Q: What does RPBE//rev-vdW-DF2 give for the reaction Ir(hfac)(CO)2* → Ir(hfac)(CO)* + CO* on Ir(111) precovered with 5.6 NH per nm² (1.61 nm² cell, hfac: hexafluoroacetylacetonate) (remark: the layer rearranges into a lower form than its reference; the layer has a lower arrangement that the search missed; the barrier may be too high, as the path starts above the reactants' lowest state; counts from the reactant's rearranged layer; the top may be too high, as its layer is in a higher form than the reactant's; the search may have missed a lower arrangement of the layer)?
A: The activation energy from the adsorbed reactant is 0.77 eV.

Task: estimate the rev-vdW-DF2 result for the reaction cyclo[CCCH2CCHCHCHCH]* → CH2CCHCHCHCHCC* on Al/Cu-terminated θ-CuAl2(101) (remark: this method missed its lab check).
Answer: activation energy from the adsorbed reactant 1.15 eV

Task: estimate the RPBE//rev-vdW-DF2 result for the surface reaction SiH$_3$N(CH$_3$)$_2$* → N(CH$_3$)$_2$* + SiH$_3$* on NiSi(111) (Ni/Si termination) precovered with 0.6 iPr-dad/nm² (1.54 nm² cell, iPr-dad: 1,4-diisopropyl-1,4-diazabutadiene) (remark: an adsorbed state may be short-lived; the top lies below the separated reactants or products).
Answer: activation energy from the adsorbed reactant -0.02 eV

Task: estimate the optB88-vdW//rev-vdW-DF2 result for the reaction RuO(chd)* → Ru(chd)* + O* on Ru(10-15) precovered with 11.8 O per nm² (1.35 nm² cell, chd: 1,3-cyclohexadiene) (remark: the same calculation in rev-vdW-DF2 missed its lab check on clean surfaces' barriers; the layer rearranges into a higher form than its reference, and a lower one may exist; an adsorbed state may be short-lived; the search may have missed a lower arrangement of the layer).
Answer: activation energy from the adsorbed reactant 0.11 eV

Q: What does rev-vdW-DF2 give for the reaction CO* → C* + O* on Mo(110) precovered with 2.3 acac per nm² (1.75 nm² cell, acac: acetylacetonate) (remark: this method missed its lab check on clean surfaces' barriers; the layer has a lower arrangement that the search missed)?
A: The activation energy from the adsorbed reactant is 0.80 eV and the reverse activation barrier from the separately adsorbed products is 2.63 eV.

Q: What does rev-vdW-DF2 give for Si$_3$H$_8$(ads) → SiH$_3$SiHSiH$_3$(ads) + H(ads) on tetragonal MoSi$_2$(110) (Mo/Si termination) (remark: this method missed its lab check; an adsorbate has partly split; it probably has a faster way to split)?
A: The activation energy from the adsorbed reactant is 0.26 eV.

Q: What does rev-vdW-DF2 give for the surface reaction Al(CH$_3$)$_2$Cl* → Al(CH$_3$)$_2$* + Cl* on the (110) face of NiAl with mixed Al–Ni termination and 2.4 preadsorbed OCH(CH3)CH2N(CH3)2 per nm² (1.64 nm² cell, dmap: 1-dimethylamino-2-propoxide) (remark: this method missed its lab check on clean surfaces' barriers; the layer has a lower arrangement that the search missed)?
A: The activation energy from the adsorbed reactant is 0.26 eV.

Q: What does RPBE//rev-vdW-DF2 give for the reaction Ru(acac)3* → Ru(CH3C(O)CC(CH3)O)(acac)2* + H* on Al-terminated RuAl(100) precovered with 2.5 CH3 per nm² (1.61 nm² cell, acac: acetylacetonate)?
A: The activation energy from the adsorbed reactant is 2.61 eV and the transition-state energy relative to that on the clean surface, both referenced to the gas phase is -0.19 eV.

Q: What does r2SCAN+rVV10//rev-vdW-DF2 give for the reaction Al(acac)Cl2* → Al(acac)Cl* + Cl* on Al-terminated Ni2Al3(10-11) (acac: acetylacetonate) (remark: the same calculation in rev-vdW-DF2 missed its lab check)?
A: The activation energy from the adsorbed reactant is 0.15 eV and the E$_{TS}$ relative to the gas-phase reactant is -2.91 eV.

Q: What does optB88-vdW//rev-vdW-DF2 give for the dissociation of adsorbed N$_2$H$_4$ into 2 adsorbed NH$_2$ on Rh(211) at a Cp precoverage of 1.7 nm⁻² (1.78 nm² cell) (remark: the same calculation in rev-vdW-DF2 missed its lab check on clean surfaces' barriers; the search may have missed a lower arrangement of the layer)?
A: The activation energy from the adsorbed reactant is 0.30 eV and the reverse activation barrier from the separately adsorbed products is 2.57 eV.

Task: estimate the r2SCAN+rVV10//rev-vdW-DF2 result for the reaction CpH* → (Cp)* + H* on Al/Cu-terminated η2-CuAl(001) (axes b < c < a) (remark: the same calculation in rev-vdW-DF2 missed its lab check).
Answer: activation energy from the adsorbed reactant 0.97 eV and E$_{TS}$ relative to the gas-phase reactant -0.76 eV